Calculations on the (010) Mn5SiO12 surface (space group Cmmm) with r2SCAN+U yield a surface formation energy of 1.19 J/m2.